With DFT-PBEsol, we obtain for Ga1 N8 Sc1 Y6 (P2/m, No. 10) (under biaxial strain of -1.2% in the (001) plane) an average volume per atom of 13 Å3/atom.
With rev-vdW-DF2, we obtain for Mo1 Te4 W1 (P-6m2, No. 187) (under biaxial strain of +1.5% in the (0001) plane) an average volume per atom of 26 Å3/atom.